W2NbS4Se2 in No. 8, substitutional I impurity at the S site (site 3 of 4), sublattice concentration 1/12
functional: PBE+D3(BJ)
electronic DOS in a window of about ±0.4 eV centered on the Fermi energy: 0.237 states/eV per atom

AgSe in No. 216, neutral antisite Ag on the Se sublattice, supercell of 32 atoms
functional: PBE+D4
electronic DOS in a window of about ±0.4 eV centered on the Fermi energy: 0.726 states/eV per atom

orthorhombic iron ditelluride, neutral O interstitial, supercell of 24 atoms
functional: PBEsol
electronic DOS in a window of about ±0.4 eV centered on the Fermi energy: 0.349 states/eV per atom

Hf5ZrN6 in P-6m2, B substituting for N (site 1 of 3), 16.7% B
functional: PBEsol
electronic DOS in a window of about ±0.4 eV centered on the Fermi energy: 0.349 states/eV per atom

tantalum disilicide in No. 153, neutral missing Si atom, supercell of 27 atoms
functional: r2SCAN
electronic DOS in a window of about ±0.4 eV centered on the Fermi energy: 0.278 states/eV per atom

Ba3Ca in P63/mmc, neutral Ba vacancy, 24-atom cell
functional: r2SCAN
electronic DOS in a window of about ±0.4 eV centered on the Fermi energy: 1.689 states/eV per atom

WTaSe2Te2 in No. 156, substitutional S impurity at the Te site (next to 3 Ta), sublattice concentration 1/8
functional: PBE+D3(BJ)
remark: doubtful
electronic DOS in a window of about ±0.4 eV centered on the Fermi energy: 0.416 states/eV per atom

IrRhO4 in No. 65
functional: LDA
electronic DOS in a window of about ±0.4 eV centered on the Fermi energy: 0.467 states/eV per atom

TaHf6C7 in No. 12
functional: PBEsol
electronic DOS in a window of about ±0.4 eV centered on the Fermi energy: 0.179 states/eV per atom

Hf4ZrTi2IrSi8 in Pm
functional: r²SCAN+SOC
electronic DOS in a window of about ±0.4 eV centered on the Fermi energy: 0.402 states/eV per atom

NbTaHfC3 in No. 44, neutral antisite Nb on the Hf sublattice, supercell of 30 atoms
functional: PBEsol
electronic DOS in a window of about ±0.4 eV centered on the Fermi energy: 0.300 states/eV per atom

HfTaNb4N6 in Pm, neutral N vacancy (next to 5 Nb and 1 Ta), 24-atom cell
functional: r²SCAN+SOC
electronic DOS in a window of about ±0.4 eV centered on the Fermi energy: 0.310 states/eV per atom

yttrium hexaboride in No. 221, substitutional Zr impurity at the Y site, sublattice concentration 1/4
functional: PBEsol
electronic DOS in a window of about ±0.4 eV centered on the Fermi energy: 0.130 states/eV per atom

InBP2 in No. 160, substitutional Te impurity at the P site (4-fold site), sublattice concentration 1/14
functional: PBEsol
electronic DOS in a window of about ±0.4 eV centered on the Fermi energy: 0.219 states/eV per atom

TiSSe in No. 156, neutral Se self-interstitial, supercell of 27 atoms
functional: r²SCAN+rVV10
electronic DOS in a window of about ±0.4 eV centered on the Fermi energy: 0.367 states/eV per atom

L10 PtPd in P4/mmm, Fe substituting for Pt, under -0.75% of biaxial strain in the (001) plane, 25% Fe
functional: PBEsol
electronic DOS in a window of about ±0.4 eV centered on the Fermi energy: 1.273 states/eV per atom
spin polarization near the Fermi level: -26.20 %
total magnetization of the cell: 4.944 μ_B
highest spin magnetic moment among all atomic sites: 3.290 μ_B

NbSiC2 in No. 156, substitutional Zr impurity at the Nb site, sublattice concentration 1/9
functional: PBE
electronic DOS in a window of about ±0.4 eV centered on the Fermi energy: 0.426 states/eV per atom

C54 titanium disilicide, substitutional Ta impurity at the Ti site, sublattice concentration 1/12
functional: PBEsol
electronic DOS in a window of about ±0.4 eV centered on the Fermi energy: 0.340 states/eV per atom

ZnCu2 in No. 139
functional: PBEsol
electronic DOS in a window of about ±0.4 eV centered on the Fermi energy: 0.285 states/eV per atom

ordered W0.5Mo0.5N in No. 156
functional: r2SCAN
electronic DOS in a window of about ±0.4 eV centered on the Fermi energy: 0.358 states/eV per atom

MAX-phase GaMo2C, substitutional B impurity at the C site, doped with 25% boron, biaxially strained by -0.75% in the ordered crystal's own (0001) plane
functional: PBEsol
electronic DOS in a window of about ±0.4 eV centered on the Fermi energy: 0.569 states/eV per atom

ruthenium metal, Co substitutional, 4.17% Co-doped
functional: PBE
remark: doubtful: the k-mesh, or the interpolation on it, may be too coarse
electronic DOS in a window of about ±0.4 eV centered on the Fermi energy: 0.876 states/eV per atom

HfTiN in Cmmm, Na substituting for Hf, 1 in 8
functional: r2SCAN
electronic DOS in a window of about ±0.4 eV centered on the Fermi energy: 0.462 states/eV per atom

PtZrSSe3 in No. 156, substitutional I impurity at the S site, sublattice concentration 1/4
functional: LAK
remark: doubtful
electronic DOS in a window of about ±0.4 eV centered on the Fermi energy: 0.217 states/eV per atom

MoNbS4 in No. 164, substitutional As impurity at the S site (site 4 of 4), 12.5% As-doped
functional: r2SCAN
remark: doubtful
electronic DOS in a window of about ±0.4 eV centered on the Fermi energy: 0.566 states/eV per atom

ordered TiSi0.5Ge0.5 in No. 47, substitutional In impurity at the Si site, sublattice concentration 1/8
functional: PBEsol
electronic DOS in a window of about ±0.4 eV centered on the Fermi energy: 0.648 states/eV per atom

Sn4LiNaAs4 in No. 2, substitutional Ga impurity at the Sn site (site 1 of 2), sublattice concentration 1/12
functional: r2SCAN
electronic DOS in a window of about ±0.4 eV centered on the Fermi energy: 0.226 states/eV per atom

In2Ag9Au in No. 123, neutral antisite Au on the In sublattice, supercell of 24 atoms
functional: r2SCAN
remark: doubtful
electronic DOS in a window of about ±0.4 eV centered on the Fermi energy: 0.254 states/eV per atom

ordered Ge2.5Si1.5C in No. 8, substitutional Sb impurity at the Ge site (site 1 of 5), 10% Sb-doped
functional: SCAN
electronic DOS in a window of about ±0.4 eV centered on the Fermi energy: 0.102 states/eV per atom

Ir3Ge7-type trimolybdenum heptaantimonide
functional: LAK
remark: doubtful
electronic DOS in a window of about ±0.4 eV centered on the Fermi energy: 0.686 states/eV per atom

SiSn in P3m1
functional: PBE
electronic DOS in a window of about ±0.4 eV centered on the Fermi energy: 0.163 states/eV per atom

MoCr2Si in No. 40
functional: r2SCAN
electronic DOS in a window of about ±0.4 eV centered on the Fermi energy: 0.643 states/eV per atom